crystal	symmetry	case	theory	remark	γ (relative to bulk and molecular H2) [J m⁻²]
SnGe3	Pmm2	(110) surface, 7.1 Å film, hydrogen-capped	PBEsol	-	0.439
Ge5Si(110) surface	C2/m, #12	7.6 Å thick hydrogen-passivated film	PET-OMAD-S (machine-learned potential)	-	0.361
SiSn(100) surface	Pmna, #53	4.2 Å thick hydrogen-passivated film	r²SCAN+rVV10	-	0.323
diamond cubic Si	Fd-3m	(311) surface, 6.6 Å film, hydrogen-capped	MACE-MPA-0 (machine-learned potential)	-	0.352
GeSi5(010) surface	Pmn21, #31	11.6 Å thick hydrogen-passivated film	LDA	doubtful: it includes the strain energy of another functional's geometry	0.201
Ge2Sn(100) surface	Imma, #74	8.4 Å thick hydrogen-passivated film	HSE06	doubtful: it includes the strain energy of another functional's geometry	0.270